[rev-vdW-DF2//r2SCAN+rVV10] methylated a-SiO2 representing SiOCH, with surface densities of 2.8 nm⁻² for Si-CH3 and 1.4 nm⁻² for OH, dicobalt hexacarbonyl tert-butylacetylene adsorbed on a full inhibitor layer of (dimethylamino)trimethylsilane (bound by SiMe3(NMe2) + H* → SiC3H9* + C2H7N; 0.7 per nm²), 1.45 nm² cell (remark: not checked against measurements; one patch of a glass that a learned potential made; the slab may have a lower form): molecular adsorption energy (negative if bound) = -0.64 eV
[transition-state theory on ωB97M-V//r2SCAN+rVV10] amorphous HfO2 with 6.7 OH/nm², reaction Hf(NMe2)4 → HfC8H24N4(H)* (in which the surface's O-H bond parts, with what it took from the surface in brackets; Hf(NMe2)4 = tetrakis(dimethylamido)hafnium) at a full inhibitor layer of 1,2-ethanedithiol (bound by ethanedithiol + OH* → C2H5S2* + H2O; 3.3 per nm²), less one molecule per cell,, 1.19 nm² cell, gas at 10 Pa (remark: not checked against measurements; from a constrained structure, not a true saddle; one patch of a glass that a learned potential made; the product can fall back, so it assumes a further step that takes 1 s; with estimated vibrations): log10 of the net rate per site in s⁻¹, ignoring competing reactions (150 °C) = 0.4, log10 of the net rate per site in s⁻¹, ignoring competing reactions (250 °C) = -3.6, log10 of the net rate per site in s⁻¹, ignoring competing reactions (350 °C) = -6.4
[transition-state theory on r2SCAN+rVV10] bare copper(111), reaction Ru(tmm)(CO)3 → Ru(tmm)(CO)2* + CO* (Ru(tmm)(CO)3 = tricarbonyl(trimethylenemethane)ruthenium) at a full inhibitor layer of benzenethiol (bound by PhSH → C6H5S* + ½ H2; 5.4 per nm²), 1.48 nm² cell, gas at 10 Pa (remark: not checked against measurements; a surface atom is drawn up, over an unknown barrier; from a constrained structure, not a true saddle; the final products' energy is unknown; with estimated vibrations): log10 of the net rate per site in s⁻¹, ignoring competing reactions (150 °C) = -35.1, log10 of the net rate per site in s⁻¹, ignoring competing reactions (250 °C) = -28.6, log10 of the net rate per site in s⁻¹, ignoring competing reactions (350 °C) = -24.1
[transition-state theory on optB88-vdW//r2SCAN+rVV10] clean (100) surface of TiN, reaction C2H3O2* → C2H3O* + O* at a full inhibitor layer of acetic acid (bound by AcOH → C2H3O2* + ½ H2; 5.6 per nm²), 1.78 nm² cell (remark: r2SCAN+rVV10 missed its lab check on layers' densities and losses; faster ways of decomposing weren't searched; the product can fall back, so it assumes a further step that takes 1 s; the products may lie far above their lowest places; with estimated vibrations): log10 of the net rate per site in s⁻¹, ignoring competing reactions (150 °C) = -22.1, log10 of the net rate per site in s⁻¹, ignoring competing reactions (250 °C) = -17.9, log10 of the net rate per site in s⁻¹, ignoring competing reactions (350 °C) = -15.0, log10 of the net rate per site in s⁻¹, ignoring competing reactions (450 °C) = -13.0
[transition-state theory on rev-vdW-DF2//r2SCAN+rVV10] bare tungsten(110), reaction [C4H9S]* + WOCl4 → Cl* + [C4H9S]WOCl3 at a full inhibitor layer of butanethiol (bound by BuSH → C4H9S* + ½ H2; 6.1 per nm²), 1.48 nm² cell, gas at 10 Pa (remark: not checked against measurements; from a constrained structure, not a true saddle; the adsorbed precursor is ionized, so this holds only at about one per cell; the top may be a constrained point on the way into the layer; with estimated vibrations): log10 of the rate constant of the reaction from the adsorbed state in s⁻¹ (400 °C) = -21.0
[transition-state theory on rev-vdW-DF2//r2SCAN+rVV10] bare Ru(10-10), tetrakis(dimethylamido)hafnium adsorbed on a full inhibitor layer of (dimethylamino)trimethylsilane (bound by SiMe3(NMe2) → SiC5H14N* + ½ H2; 2.2 per nm²), less one molecule per cell,, 0.92 nm² cell, gas at 10 Pa (remark: not checked against measurements; crowded by its periodic images; its electronic state is in doubt; r2SCAN+rVV10's magnetism here may be an artefact; with estimated vibrations): log10 of the equilibrium fractional coverage by the intact molecule, ignoring reactions (250 °C) = -5.4